First-principles data

According to DFT-r2SCAN, Ba2MgAgAu (P4/nmm) has a mean net atomic charge of Ba from Bader analysis of 1.18 e, a mean net atomic charge of Mg from Bader analysis of 1.22 e, a mean net atomic charge of Ag from Bader analysis of -2.20 e and a mean net atomic charge of Au from Bader analysis of -1.39 e.
At the DFT-r2SCAN level, tetragonal Ba2Au3Ga4Ge (P-4m2, no. 115) shows an electron occupation of the 4p subshell per gallium atom of 2.4, an occupied Ga 4p band centre relative to EF of -2.96 eV, an electron occupation of the 4s subshell per germanium atom of 1.5, an occupied Ge 4s band centre relative to EF of -8.08 eV, an electron occupation of the 4p subshell per germanium atom of 2.9 and an occupied Ge 4p band centre relative to EF of -3.15 eV.
According to r2SCAN + SOC, orthorhombic TlSc2IO8 (Cmmm, no. 65) has a spin-splitting energy ΔE (VB) of 0.00 meV, an α (VB spin splitting) of 0.00 eV Å, a spin-orbit-induced spin splitting in the conduction band of 0.00 meV and a coefficient α of the linear-in-k spin splitting in the conduction band of 0.00 eV Å.
According to DFT-r2SCAN, orthorhombic Ba2PdGa5 (Cmcm, no. 63) has a mean net atomic charge of Ba from Bader analysis of 1.20 e, a mean net atomic charge of Pd from Bader analysis of -0.91 e and a mean net atomic charge of Ga from Bader analysis of -0.30 e.
At the r2SCAN+rVV10 level, C7H3Br2N (C2/m) shows an effective mass of holes in a direction inclined at 19° to [101] of 5.2 mₑ, a mh* (∥ b) of 6.7 mₑ and a hole mass 20° off the c-axis of 9.8 mₑ.
According to DFT-r2SCAN, Ca2Pt3Ge4 (Cmce) has an absorption cross section per unit volume of a small sphere in water from 400 to 700 nm of 20 μm²/μm³ and an absorption cross section per unit volume of a small sphere in water from 700 to 1350 nm of 5.3 μm²/μm³.
At the r2SCAN shifted to the HSE06 gap level, monoclinic Na2HoTmS4 (P2/m, no. 10) shows a static index of refraction (electronic only) of 2.21, an ε∞ of 4.89, a refractive index at a wavelength of 589 nm of 2.31, an optical birefringence (λ → ∞) of 0.112, a Δn(589 nm) of 0.139 and an Abbe's number of 16.
At the r2SCAN+U+rVV10 level, rhombohedral Mn3GeI8 (R-3m, no. 166) shows a formation energy of -0.71 eV atom⁻¹.
At the DFT-r2SCAN level, rhombohedral Mg9Si5 (R32, no. 155) shows an ab-plane hole mass of 0.82 mₑ and a m*h,∥c of 0.15 mₑ.
According to DFT-r2SCAN, hexagonal Hf3Ti2Sb3 (P63/mcm, no. 193) has a ρλ along the worst axis of 26.4 ×10⁻¹⁶ Ω m².
According to DFT-HSE06, Cs6Au2BrCl3 (C2/m) has a theoretical lowest direct bandgap of 3.88 eV, a theoretical energy gap including spin-orbit interaction of 3.71 eV and a theoretical smallest direct gap including spin–orbit coupling (SOC) of 3.85 eV.
At the r2SCAN+rVV10 level, Ba6SnTe3I2 (C2/m) shows a Ba–Sn nearest-neighbor distance of 3.43 Å, a Ba–Te nearest-neighbor distance of 3.45 Å and a Ba–I nearest-neighbor distance of 3.62 Å.
According to DFT-r2SCAN, SrPdGaSi2 (I-4m2) has a R(450 nm) of 50 %, a R(550 nm) of 49 %, a R(633 nm) of 47 % and a R(650 nm) of 46 %.
At the DFT-r2SCAN level, rhombohedral LaSc2Zr (R3m, no. 160) shows a mean atomic volume of 26.8 Å³/atom.
According to DFT-HSE06, monoclinic Cs3PaU2As6 (C2/m, no. 12) has a theoretical lowest direct bandgap of 1.37 eV.
At the r2SCAN+rVV10 level, monoclinic Ba3Ce2ThAs6 (C2/m, no. 12) shows a theoretical lowest direct bandgap of 0.73 eV and a theoretical energy gap including spin-orbit interaction of 0.61 eV.